Calculated properties

| formula | system | theory | remark | electron affinity [eV] |
|---|---|---|---|---|
| WSeTe | 2D sheet, strained -2.4% along both in-plane axes | HSE06@PBE | - | 3.1 |
| GeSb2STe3 | 2D sheet | LDA | doubtful | 4.4 |
| Zn2NBr | 2D sheet | LAK | - | 3.4 |
| tungsten molybdenum sulfide WMoS4 | 2D sheet, strained +1.5% along both in-plane axes | PBE | - | 4.3 |
| cadmium oxide | 2D sheet | PBE+D3(BJ) | - | 3.9 |
| cadmium iodide | 2D sheet, strained +2% along both in-plane axes | PBE | - | 4.0 |
| germanium disulfide | 2D sheet, εyy = +3%, other strain components zero, y in-plane and ⊥ shortest lattice vector | r2SCAN | - | 4.4 |
| SnSb2Se2Te2 | 2D sheet, +0.8% uniaxial strain along the shortest lattice vector | r2SCAN | doubtful | 4.3 |